DFT results

PBE predicts that ordered Hf0.25Zr0.25Ti0.5O2 in P2 has a theoretical band gap of 2.71 eV.